Computed values

TaPt (P4/mmm), (101) surface, 9.2 Å film by LDA (remark: doubtful: it includes the strain energy of another functional's geometry) -> surface energy 2.6 J/m2
LaY2In (I-4m2), (100) surface, 7.1 Å film by vdW-DF-cx -> work function 2.2 eV
rhombohedral Zn₄BeS₅(112̄0) (#160), thickness t = 7.4 Å by HSE -> surface energy 0.4 J/m2
AlNb₂C MAX phase, substitutional Re impurity at the Al site, 1 of 8 replaced by PET-OMat-S (machine-learned potential) -> substitution energy 1.6 eV